elpasolite Cs2KYF6; HSE06; formation energy -3.5 eV per atom
trigonal Tl2PtF6 [P-3m1]; r2SCAN; formation energy -1.9 eV per atom
rhombohedral Ba2GaTaO6 [R-3m]; r2SCAN; formation energy -3.0 eV per atom
monoclinic Sr3Zn2As4 [C2/m]; r2SCAN+rVV10; formation energy -1.0 eV per atom
monoclinic Li3PaO4 [P2/c]; r2SCAN; formation energy -2.8 eV per atom
tetragonal Nb2WB2 [P4/mbm]; PBE; formation energy -0.6 eV per atom
trigonal W3SbS4Br [P31m]; PBE; formation energy -0.5 eV per atom
orthorhombic Li2Fe11Pd3N4 [Pmmm]; r2SCAN; formation energy -0.2 eV per atom
cubic Ra3SrTe4 [Pm-3m]; r2SCAN+rVV10; formation energy -2.0 eV per atom
orthorhombic ReMn [Pnma], no spin; r2SCAN; formation energy 0.3 eV per atom
Cs2PdCl5 [P4/mmm]; r2SCAN; formation energy -1.6 eV per atom
Ag3TaTe4 [P-43m]; HSE06; formation energy -0.3 eV per atom